Calculated properties

bare monoclinic ZrO2(-111), surface Zr atom (bonded to 6 O and H; 1.1 Å below the adsorbate-free surface's top heavy atom) beside intact adsorbed SiH2(NEt2)2, coverage 0.75 per nm² / r2SCAN+rVV10 / shortest Zr-O bond distance 2.03 Å / largest bond length d(Zr–O) 2.26 Å / bond length d(Zr-H) 2.27 Å